Computed values

With r2SCAN+rVV10, we obtain for orthorhombic strontium plumbate a theoretical density of 7.80 g/cm^3, a formation energy ΔEcp relative to the most competing phases of -36 meV/atom and a cohesive energy of 4.72 eV atom⁻¹. In experiments on SrPbO3 (Pnma), the density is 7.79 g/cm³ (orthorhombic distorted perovskite).